Computed values

With r²SCAN, we obtain for Rh on Zn's site in Zn4SeS3 (P-43m) (an ordered alloy) (remark: the spin is unsure) a unpaired electrons (charge +2) of 1, a unpaired electrons (charge 0) of 3, a unpaired electrons (charge -1) of 2, a local moment on the Rh atom (charge +2, in its PAW sphere) of 0.53 μB, a local moment on the Rh atom (charge 0, in its PAW sphere) of 1.90 μB and a local moment on the Rh atom (charge -1, in its PAW sphere) of 1.41 μB.